With rVV10, we obtain for a silicon atom occupying a germanium lattice site in PdGeS$_{3}$ [C2/m, #12] (1 in 6) a substitution energy E$_{sub}$ of -0.9 eV.
Calculations on a tungsten atom occupying a niobium lattice site in NbRu$_{3}$Si$_{2}$ [P4/mmm, #123] (1 in 4) with DFT (PBEsol) yield a near-Fermi-level density of states (DOS, window half-width ≈ 0.4 eV) of 0.530 states/eV per atom.